Computed values

When Zn3Cd4S5Te2 (No. 160) is calculated with Stillinger-Weber (force field) (remark: without LO-TO splitting), the ω_max(Γ) is 431 cm^-1. When Zn2Cd4Se2Te3S (No. 1) is calculated with PET-MAD-S 1.6 (machine-learned potential), the mean atomic volume is 28.9 Å3/atom. We ran vdW-DF-cx on Cu4Zr6TiSc (No. 107) and found that its DOS near EF (about ±0.4 eV) is 0.763 states/eV per atom. When Ga2PN (No. 123) is calculated with r2SCAN+rVV10, the calculated bandgap energy is 0.00 eV. When PtSe2 (No. 227) is calculated with HSE, the calculated minimum direct band gap is 1.594 eV. We ran GAM on Cd6Se2TeS3 (No. 1) and found that its me* is 0.09 m_e. When In2SnSe4 (No. 166) is calculated with r²SCAN, the DOS near EF (about ±0.2 eV) is 0.069 states/eV per atom. We ran GGA-PBEsol on CuNaFrPo2 (No. 119) and found that its mean atomic volume is 33.0 Å3/atom. We ran HSE on LuNaCs2Cl6 double perovskite and found that its calculated bandgap energy is 6.75 eV. We ran PET-MAD-S 1.6 (machine-learned potential) on Nb2TiSi2C5 (No. 156) and found that its mean atomic volume is 12.4 Å3/atom. We ran HSE on Sn2Cu2Sr (No. 12) (uniaxial strain ε = -1% along [001]) and found that its DOS near EF (about ±0.2 eV) is 0.321 states/eV per atom, its energy difference ΔE with respect to the unstrained lattice is 1.034 meV atom⁻¹ and its uniaxial stress σ (positive in tension) is -1.176 GPa. When SnNbHf (No. 42) is calculated with AM05, the mean atomic volume is 19.8 Å3/atom. We ran LDA (VWN) on Zr3HfC2N2 (No. 47) and found that its DOS near EF (about ±0.2 eV) is 0.250 states/eV per atom. When AuIr2Ti (No. 123) is calculated with r²SCAN, the mean atomic volume is 14.9 Å3/atom. When Lu3S2 (No. 166) is calculated with r²SCAN, the ΔEf is -1.72 eV/atom. We ran revTPSS on Y4SiGe3 (No. 8) (remark: doubtful: it includes the strain energy of another functional's geometry) and found that its ΔEf is -1.02 eV/atom.